Computed values

With DFT (PBEsol), we obtain for ordered Cd₀.₅Mg₀.₂₅Zn₀.₂₅Te [#17] a formation energy of -0.49 eV/atom.

Calculations on InAl₂AsSb₂ [#119] with DFT-LDA yield a formation energy of -0.18 eV/atom.

Calculations on SnPb2Ge3 [I-4m2] with PET-OMat-S (machine-learned potential) yield a formation energy of 0.19 eV/atom.

Calculations on Cu₂ZnSnO₄ [#164] with DFT (PBE) (remark: doubtful: it includes the strain energy of another functional's geometry) yield a formation energy of -0.73 eV/atom.

With PET-MAD-S 1.6 (machine-learned potential), we obtain for Pb₂Pd₃Ga [#166] a formation energy of -0.32 eV/atom.

When HfO2 (monoclinic, P21/c) is measured, the formation enthalpy is -1140 kJ/mol (298 K). With DFT (PBEsol), we obtain for anatase HfO₂ [#141] (remark: doubtful: it includes the strain energy of another functional's geometry) a formation energy of -3.52 eV/atom.

With DFT (PBEsol), we obtain for Ba₄PbZr₅O₁₅ [#65] (remark: doubtful: it includes the strain energy of another functional's geometry) a formation energy of -3.34 eV/atom.

Calculations on AsNbO₄ [#2] with DFT (r2SCAN) yield a formation energy of -2.20 eV/atom.

Calculations on ScMnC₂ [#166] with SevenNet-0 (machine-learned potential) (remark: doubtful: it relaxed to a cell whose proportions differ from the given one's by over 8%) yield a formation energy of -0.25 eV/atom.

As measured, MoO2 (P21/c) has a formation enthalpy of -588.7 kJ/mol (298 K). With rev-vdW-DF2, we obtain for MoO₂ [#141] a formation energy of -1.82 eV/atom.

Calculations on LaScAl₂O₆ [#155] with r2SCAN+D3(BJ)-ATM yield a formation energy of -3.53 eV/atom.

Calculations on Ti₆GaSn [#187] with PET-OMat-S (machine-learned potential) yield a formation energy of -0.30 eV/atom.

Calculations on ordered Ta₀.₅Nb₀.₅Co₃Al₂ [#25] with DFT (PBE) yield a formation energy of -0.42 eV/atom.

In the lab, LiAlO2 (phase not stated) shows a formation enthalpy of -1190 kJ/mol (298 K). With MACE-MPA-0 (machine-learned potential), we obtain for α-LiAlO2 [R-3m] a formation energy of -2.85 eV/atom.

With MACE-MPA-0 (machine-learned potential), we obtain for CoCuC2 [Amm2] a formation energy of 0.70 eV/atom.

Experimentally, In2Te3 (β, F-43m) has a formation enthalpy of -199 kJ/mol. With PBE+D3(BJ), we obtain for Bi2Te3-type In₂Te₃ a formation energy of -0.25 eV/atom.

With DFT (PBE), we obtain for ordered Ba₀.₅Sr₀.₅TiO₃ [#123] a formation energy of -3.12 eV/atom.

Calculations on B₄AlNP₄ [#160] with PBEsol+D3 (remark: doubtful: it includes the strain energy of another functional's geometry) yield a formation energy of -0.66 eV/atom.

Calculations on KAlZr₂O₆ [#225] with DFT (PBEsol) yield a formation energy of -2.32 eV/atom.

With DFT-LDA, we obtain for Ir₂FeSn [#225] a formation energy of 0.13 eV/atom.

With PET-OMat-S (machine-learned potential), we obtain for ordered Si₂.₅Ge₀.₅C₂ [#160] (remark: doubtful: it includes the strain energy of another functional's geometry) a formation energy of 0.47 eV/atom.

Calculations on K4CuMnF8 [P4/mmm] with PBE+U yield a formation energy of -2.78 eV/atom.

Calculations on MgGeN₂ [#166] with WC yield a formation energy of -0.63 eV/atom.

With PET-OMat-S (machine-learned potential), we obtain for InAl₂As₂Sb [#156] a formation energy of -0.28 eV/atom.